SevenNet-l3i5 (machine-learned potential) predicts that TiWP2 (space group P-3m1) has a minimum optical phonon frequency ω$_{min}$ at the Γ point (imaginary modes negative) of 140.6 cm-1.

PET-OMAD-S (machine-learned potential) predicts that tetragonal SrMgAgSn$_2$ (space group I$\bar{4}$m2) has a minimum optical phonon frequency ω$_{min}$ at the Γ point (imaginary modes negative) of 34.18 cm-1.

PET-MAD-S 1.6 (machine-learned potential) predicts that Pt2AgGa2 (space group P4/mbm) has a minimum optical phonon frequency ω$_{min}$ at the Γ point (imaginary modes negative) of -28.84 cm-1.

MACE-MPA-0 (machine-learned potential) gives Ba1 Mn1 P2 Rh1 (space group I4̄m2, no. 119) a minimum optical phonon frequency ω$_{min}$ at the Γ point (imaginary modes negative) of 79.31 cm-1.

DFT (PBEsol) predicts that tetragonal W$_4$Rh$_5$Zn (space group P4/mmm) has a minimum optical phonon frequency ω$_{min}$ at the Γ point (imaginary modes negative) of 55.14 cm-1.

DFT (PBEsol) gives trigonal Ca$_2$Pd$_6$Sn (space group P$\bar{3}$m1) a minimum optical phonon frequency ω$_{min}$ at the Γ point (imaginary modes negative) of 67.38 cm-1.

rVV10 predicts that monoclinic TiNiSnS$_3$ (space group P2$_1$/m) has a minimum optical phonon frequency ω$_{min}$ at the Γ point (imaginary modes negative) of 36.03 cm-1.

EAM (force field) gives orthorhombic Co$_5$PdNi$_6$ (space group Cmmm) a minimum optical phonon frequency ω$_{min}$ at the Γ point (imaginary modes negative) of 129.7 cm-1.

DFT (PBEsol) predicts that tetragonal Hf$_2$VC$_3$ (space group I4/mmm) has a minimum optical phonon frequency ω$_{min}$ at the Γ point (imaginary modes negative) of 133.7 cm-1.

PET-MAD-S 1.6 (machine-learned potential) gives rhombohedral V$_4$Mo (space group R$\bar{3}$m) a minimum optical phonon frequency ω$_{min}$ at the Γ point (imaginary modes negative) of 183.3 cm-1.

SevenNet-0 (machine-learned potential) gives monoclinic Fe$_4$Pd$_3$Ni (space group C2/m) a minimum optical phonon frequency ω$_{min}$ at the Γ point (imaginary modes negative) of -45.54 cm-1.

PET-OMat-S (machine-learned potential) predicts that cubic TiAuZn$_2$ (space group F$\bar{4}$3m) has a minimum optical phonon frequency ω$_{min}$ at the Γ point (imaginary modes negative) of 113.3 cm-1.

PET-OMAD-S+D3(BJ) (machine-learned potential) gives WMo2SSe5 (space group Cm) a minimum optical phonon frequency ω$_{min}$ at the Γ point (imaginary modes negative) of 102.4 cm-1.

MACE-MPA-0+D3(BJ) (machine-learned potential) predicts that triclinic SiAsS (space group P$\bar{1}$) has a minimum optical phonon frequency ω$_{min}$ at the Γ point (imaginary modes negative) of 81.43 cm-1.

PET-OMat-S (machine-learned potential) gives cubic TiNiZnIn (space group F$\bar{4}$3m) a minimum optical phonon frequency ω$_{min}$ at the Γ point (imaginary modes negative) of 123.3 cm-1.

SevenNet-l3i5 (machine-learned potential) gives tetragonal Ta$_2$Pd$_3$ (space group I4/mmm) a minimum optical phonon frequency ω$_{min}$ at the Γ point (imaginary modes negative) of 55.62 cm-1.